1. aqueous [AuCl(OH)(H₂O)₂]⁺ ion, SP-4 geometry, singlet spin state: B3LYP-D4/C-PCM with no outer waters O–H bond length of the H with the most positive partial charge 0.977 Å, vibrational zero-point energy 172.8 kJ mol⁻¹, CN of Au 4